Q: What does optB88-vdW//r²SCAN+rVV10 give for the reaction O-H* + CoCp(CO)2 → O-Co(CO)2* + CpH (CoCp(CO)2 = dicarbonyl(cyclopentadienyl)cobalt) at a full inhibitor layer of acetic acid (bound by AcOH + OH* → C2H3O2* + H2O; 3.4 per nm²), less one molecule per cell, on amorphous SiO2 with 4.1 OH/nm² (supercell area of 1.45 nm²) (remark: not checked against measurements; one patch of a glass that a learned potential made; the slab has a lower form)?
A: The transition-state level, with the zero of energy at the separated reactants is 1.17 eV, the energy barrier with respect to the adsorbed state is 1.98 eV, the inhibitor-induced shift in transition-state energy (inhibited minus uninhibited surface, each at its best site) is 0.38 eV, the ΔE, separated reactants → adsorbed products is 0.35 eV and the ΔE, separated reactants → separated products is 1.13 eV.

Task: estimate the optB88-vdW//r²SCAN+rVV10 result for the reaction [C6H6N]* + HfCpCl3 → Cl* + [C6H6N]Hf(C5H5)Cl2* (HfCpCl3 = trichloro(cyclopentadienyl)hafnium) at a full inhibitor layer of aniline (bound by aniline → C6H6N* + ½ H2; 2.7 per nm²) on bare W(110) (1.48 nm² cell) (remark: not checked against measurements).
Answer: ΔE, separated reactants → adsorbed products -0.89 eV

Q: What does transition-state theory on optB88-vdW//r²SCAN+rVV10 give for the reaction O-H* + HfCp(NMe2)3 → O-Hf(C5H5)(NMe2)2* + HNMe2 (HfCp(NMe2)3 = (cyclopentadienyl)tris(dimethylamido)hafnium) on hydroxylated hexagonal La2O3(0001), with 10.0 OH per nm² (1.20 nm² cell, gas at 10 Pa) (remark: r2SCAN+rVV10 missed its lab check on sticking probabilities; includes a rearrangement of the surface; the slab has a lower form; the surface has many forms, and lower ones may exist)?
A: The log10 of the site-normalized net reaction rate in s⁻¹ at 150 °C, with competing channels neglected is 4.1, the log10 of the site-normalized net reaction rate in s⁻¹ at 250 °C, with competing channels neglected is 4.0, the log10 of the site-normalized net reaction rate in s⁻¹ at 350 °C, with competing channels neglected is 3.2 and the log10 of the site-normalized net reaction rate in s⁻¹ at 450 °C, with competing channels neglected is 2.0.

Task: estimate the transition-state theory on r²SCAN+rVV10 result for the reaction C6H9* + H2O → BuCCH + OH* at a full inhibitor layer of 1-hexyne (bound by BuCCH → C6H9* + ½ H2; 6.3 per nm²) on clean Ru(0001) (at a gas pressure of 10 Pa, in a 1.57 nm² simulation cell) (remark: this method missed its lab check on layers' densities and losses; a higher saddle may lie on the way; a lower path may exist).
Answer: Arrhenius activation energy at 250 °C, relative to the adsorbed state 1.26 eV, log10 of the frequency factor for reaction of the adsorbed molecule in s⁻¹ at 250 °C 9.6, log10 of the first-order rate constant for reaction of the adsorbed species, in s⁻¹, at 250 °C -2.5 and log10 of the reactive sticking probability at 250 °C -18.4

Task: estimate the transition-state theory on optB88-vdW//r²SCAN+rVV10 result for the reaction O-H* + MoCp2H2 → O-MoH(C5H5)2* + H2 (MoCp2H2 = bis(cyclopentadienyl)dihydridomolybdenum) on amorphous HfO2 with 6.7 OH/nm² (at a gas pressure of 10 Pa, in a 1.19 nm² simulation cell) (remark: r2SCAN+rVV10 missed its lab check on sticking probabilities; one patch of a glass that a learned potential made; with estimated vibrations).
Answer: Arrhenius activation energy at 250 °C, relative to the adsorbed state 1.95 eV, log10 of the first-order rate constant for reaction of the adsorbed species, in s⁻¹, at 250 °C -5.3, log10 k_r (reverse reaction, k_r in s⁻¹) at 250 °C 3.2 and log10 of the reactive sticking probability at 250 °C -10.1

Q: What does HSE06-D3(BJ)//r²SCAN+rVV10 give for the reaction O-[C6H11]* + Hf(NMe2)4 → O-Hf(NMe2)3* + [C6H11]NMe2 (Hf(NMe2)4 = tetrakis(dimethylamido)hafnium) at a full inhibitor layer of 3-hexyne (bound by hexyne + H* → C6H11*; 2.7 per nm²), less one molecule per cell, on a-WO3 with 4.1 OH/nm² (W native oxide model) (supercell area of 1.46 nm²) (remark: not checked against measurements; its electronic state is in doubt; one patch of a glass that a learned potential made)?
A: The ΔE, separated reactants → adsorbed products is -2.09 eV.

Q: What does optB88-vdW//r²SCAN+rVV10 give for the reaction [C4H9S]* + HfCl4 → Cl* + [C4H9S]HfCl3* at a full inhibitor layer of butanethiol (bound by BuSH + OH* → C4H9S* + H2O; 5.5 per nm²) on (0001) facet of wurtzite-type ZnO bearing 5.6 bridging hydroxyl (OH) groups per square nanometer (supercell area of 1.44 nm²) (remark: not checked against measurements; in the adsorbed product the ligand only bridges to the surface; other bonds change too; the polar slab has an unscreened field)?
A: The ΔE, separated reactants → adsorbed products is 0.80 eV.

Task: estimate the r²SCAN+rVV10 result for the reaction Mo(CO)6 → Mo(CO)5* + CO* at a full inhibitor layer of pyridine (bound by pyridine → C5H4N* + ½ H2; 4.5 per nm²), less one molecule per cell, on bare TiN(100) (1.78 nm² cell) (remark: not checked against measurements).
Answer: transition-state level, with the zero of energy at the separated reactants 0.57 eV, inhibitor-induced shift in transition-state energy (inhibited minus uninhibited surface, each at its best site) 1.65 eV and ΔE, separated reactants → adsorbed products -0.28 eV

Q: What does transition-state theory on r²SCAN+rVV10 give for the reaction C6H5S* + H2O → PhSH + OH* at a full inhibitor layer of benzenethiol (bound by PhSH → C6H5S* + ½ H2; 5.4 per nm²) on clean Cu(111) (at a gas pressure of 10 Pa, in a 1.48 nm² simulation cell) (remark: this method missed its lab check on layers' densities and losses)?
A: The log10 k_r (reverse reaction, k_r in s⁻¹) at 250 °C is 11.7 and the log10 of the reactive sticking probability at 250 °C is -9.2.

Task: estimate the transition-state theory on optB88-vdW//r²SCAN+rVV10 result for H2 adsorbed on amorphous TiO2 with 4.1 OH per nm², carrying the product of Ru(acac)2(CO)2 → Ru(acac)2(CO)* + CO (at a gas pressure of 10 Pa, in a 1.46 nm² simulation cell) (remark: not checked against measurements; one patch of a glass that a learned potential made).
Answer: log10(θ) at adsorption-desorption equilibrium for the intact molecule, 250 °C, reactions ignored -7.9

Q: What does r²SCAN+rVV10 give for the reaction HfCp(OMe)3 → Hf(OMe)3* + C5H5* (HfCp(OMe)3 = (cyclopentadienyl)trimethoxohafnium) on disordered RuO2 layer on Ru(0001), with 3.8 OH per nm² (a model of ruthenium's native oxide) (supercell area of 1.57 nm²) (remark: not checked against measurements; one patch of a glass that a learned potential made)?
A: The reaction energy to the adsorbed products relative to the separated reactants (annealed surface) is -2.32 eV.

Q: What does transition-state theory on HSE06-D3(BJ)//r²SCAN+rVV10 give for bis(hexafluoroacetylacetonato)copper adsorbed on amorphous Si3N4, surface groups: 4.3 NH2/nm² + 4.3 NH/nm² (at a gas pressure of 10 Pa, in a 2.33 nm² simulation cell) (remark: not checked against measurements; a lower, reacted state exists; one patch of a glass that a learned potential made; the slab has a lower form)?
A: The log10(θ) at adsorption-desorption equilibrium for the intact molecule, 250 °C, reactions ignored is -0.5.

Task: estimate the r²SCAN+rVV10 result for MoO2Cl2 adsorbed on dimerized Si(100)-(2×1) surface saturated with one H atom per dimer atom (supercell area of 1.18 nm²) (remark: a lower, reacted state exists).
Answer: entropy change upon adsorption within the harmonic approximation, T = 250 °C, p = 1 bar -163 J/(mol K)

Q: What does r²SCAN+rVV10 give for the reaction MoO2Cl* + H2 → MoHOCl(OH)* on wurtzite CoO(0001) with 5.7 bridging OH per nm² (a model of cobalt's native oxide), carrying the product of MoO2Cl2 → MoO2Cl* + Cl* (supercell area of 1.40 nm²) (remark: other bonds change too)?
A: The final-state (FS) bond length of the new H–O bond is 0.98 angstrom and the final-state (FS) bond length of the new Mo–H bond is 1.71 angstrom.

Q: What does transition-state theory on optB88-vdW//r²SCAN+rVV10 give for the reaction [C5H14NSi]* + Si(OH)(OtBu)3 → OH* + [C5H14NSi]Si(OtBu)3* (Si(OH)(OtBu)3 = tris(tert-butoxy)(hydroxy)silane) at a full inhibitor layer of (dimethylamino)trimethylsilane (bound by SiMe3(NMe2) → SiC5H14N* + ½ H2; 2.0 per nm²) on bare Mo(110) (1.54 nm² cell, gas at 10 Pa) (remark: not checked against measurements; from a constrained structure, not a true saddle; with estimated vibrations)?
A: The log10 of the first-order rate constant for reaction of the adsorbed species, in s⁻¹, at 250 °C is -24.4.

Task: estimate the r²SCAN+rVV10 result for the reaction O-H* + MoO2(acac)2 → O-MoO(OH)(acac)2* (MoO2(acac)2 = bis(acetylacetonato)dioxomolybdenum) on Cu2O(100) with 5.6 bridging OH/nm² (model of native copper oxide) (supercell area of 1.43 nm²) (remark: this method missed its lab check on barriers; a higher saddle may lie on the way; an unconfirmed saddle; crowded by its periodic images).
Answer: energy barrier with respect to the adsorbed state 1.36 eV

Task: estimate the transition-state theory on rev-vdW-DF2//r²SCAN+rVV10 result for MoCl5 adsorbed on a full inhibitor layer of butanethiol (bound by BuSH + OH* → C4H9S* + H2O; 3.1 per nm²), less one molecule per cell, on amorphous Ta2O5 with 4.7 OH/nm² (supercell area of 1.27 nm²) (remark: not checked against measurements; one patch of a glass that a learned potential made; the slab has a lower form; with estimated vibrations).
Answer: Arrhenius activation energy for molecular desorption (400 °C) 1.24 eV, base-10 logarithm of the rate constant for desorption of the intact molecule in s⁻¹ at 250 °C 5.4, base-10 logarithm of the rate constant for desorption of the intact molecule in s⁻¹ at 400 °C 8.1 and base-10 logarithm of the rate constant for desorption of the intact molecule in s⁻¹ at 550 °C 9.7

Q: What does transition-state theory on optB88-vdW//r²SCAN+rVV10 give for the reaction Ru(tmm)(CO)3 → Ru(tmm)(CO)2* + CO (Ru(tmm)(CO)3 = tricarbonyl(trimethylenemethane)ruthenium) at a full inhibitor layer of butanethiol (bound by BuSH + OH* → C4H9S* + H2O; 4.1 per nm²) on Mo native oxide, modeled as a-MoO3 with 4.1 OH/nm² (at a gas pressure of 10 Pa, in a 1.46 nm² simulation cell) (remark: not checked against measurements; an unconfirmed saddle; one patch of a glass that a learned potential made; with estimated vibrations)?
A: The log10 of the first-order rate constant for reaction of the adsorbed species, in s⁻¹, at 250 °C is -11.6.

Task: estimate the transition-state theory on r²SCAN+rVV10 result for the reaction Ru(acac)3 → C15H20O6Ru* + H* (by C-H scission, on the surface's metal atoms; Ru(acac)3 = tris(acetylacetonato)ruthenium) on bare cubic TaN(100), distorted (1.54 nm² cell, gas at 10 Pa) (remark: this method missed its lab check on sticking probabilities; crowded by its periodic images; the adsorbed molecule has a nearly broken bond; the ideal slab's distortion is peculiar to this cell; with estimated vibrations).
Answer: log10 of the frequency factor for reaction of the adsorbed molecule in s⁻¹ at 250 °C 12.0 and log10 of the first-order rate constant for reaction of the adsorbed species, in s⁻¹, at 250 °C 5.1

Task: estimate the transition-state theory on rev-vdW-DF2//r²SCAN+rVV10 result for the reaction SiMe2(NMe2)2 → SiMe2(NMe2)* + NMe2* (with one of the surface's OH pulled off it and onto the Si in the product's settled form, so that the unit has no bond to the surface; SiMe2(NMe2)2 = bis(dimethylamino)dimethylsilane) on amorphous Al2O3 with 7.2 OH/nm² (at a gas pressure of 10 Pa, in a 1.11 nm² simulation cell) (remark: this method missed its lab check on sticking probabilities; one patch of a glass that a learned potential made; other bonds change too; the saddle covers only part of the step; the slab has a lower form; with estimated vibrations).
Answer: log10 of the first-order rate constant for reaction of the adsorbed species, in s⁻¹, at 250 °C -4.6